Calculated properties

| Compound | Symmetry | Theory | Remark | Result |
|---|---|---|---|---|
| TlEr3Te2 | Immm, #71 | Boltzmann equation in r²SCAN+rVV10 | without scattering by electrons; metallic, and in good metals electrons carry most of the heat; the lattice part leaves out scattering by electrons, so may be too high | highest-to-lowest directional ratio of lattice thermal conductivity κl at 300 K obtained by solving the BTE with r2SCAN force constants 2.04; lattice contribution to the thermal conductivity along the least conducting axis at 300 K, calculated by solving the BTE with the r²SCAN functional 7.97 W/m·K; direction-averaged lattice contribution to the thermal conductivity at 300 K from Boltzmann transport theory at the r2SCAN level 10.92 W/m·K |
| AgTaWO6 | R3, #146 | r²SCAN | - | highest principal lattice thermal conductivity (LTC) at 300 K from an r2SCAN phonon BTE calculation 4.65 W/m·K |
| YS2 | C2/m | r²SCAN | - | bulk modulus K 76 GPa |
| La2Al2Ge3 | C2/m, #12 | r²SCAN+rVV10 | - | volume 23.6 Å³/atom |
| KPd6Se2 | P4/mmm, #123 | r²SCAN | - | magnetization M 0.00 Bohr magnetons per atom |
| ScMgIn | P63/mmc | r²SCAN | - | density 4.62 g/cm3; E_compound − E_competing phases -2 meV atom⁻¹; cohesive energy 3.10 eV/atom; density of states at the Fermi level 0.20 per eV per atom |
| Pb4TiO6 | Cc | r²SCAN | - | volume 19.0 Å³/atom |
| Zn2AlO2N | Pca21, #29 | r²SCAN | - | shear modulus 67 GPa; Young's modulus E 177 GPa |